DFT results

We ran MACE-MPA-0 (machine-learned potential) on Au₃Cu [P6₃/mmc] and found that its Hill shear modulus is 22.73 GPa, its E_VRH is 64.63 GPa, its relative total energy (Pm3̄m phase taken as zero) is 3.84 meV per atom, its polycrystalline Poisson's ratio ν (Hill average) is 0.421, its aggregate compressional wave velocity V_P is 3.214 km s⁻¹ and its S-wave velocity of the polycrystalline material is 1.184 km s⁻¹.

We ran MACE-MPA-0 (machine-learned potential) on Co₂Fe₂Ni₂Pt [C2/m] and found that its lowest optical phonon frequency at Γ (imaginary shown as negative) is 107.4 1/cm.

We ran rev-vdW-DF2 on NbS₂Se₂Sn [P3̄m1] (+1% biaxial (0001) strain at constant perpendicular cell length) and found that its density of states within about 0.2 eV of the Fermi energy is 0.394 states/eV per atom, its E(ε) − E(0) is 2.032 meV per atom and its average in-plane stress (tensile positive) is 1.574 GPa.

When Al₃Rh₂Ru [P3̄m1] is calculated with HSE06 hybrid DFT, the volume per atom is 13 Å³ per atom.